Calculated properties

Q: What does PBEsol ΔSCF on r2SCAN+rVV10 geometries give for a surface W atom (bonded to 10 W, and to Ti and Br of the adsorbate; level with the adsorbate-free surface's top heavy atom; one of 4 alike) beside reacted TiBr4 (split into Br2Ti (on W) and 2 × Br (on W)) on bare W(110) (coverage 0.88 per nm²) (remark: its lab check passed, but had no case like this; other products may be lower)?
A: The W 4f7/2 binding energy (referenced to the Fermi level, calibrated to one measured line) is 31.12 eV and the W 4f7/2 relative binding energy (substrate line set to zero) is -0.27 eV.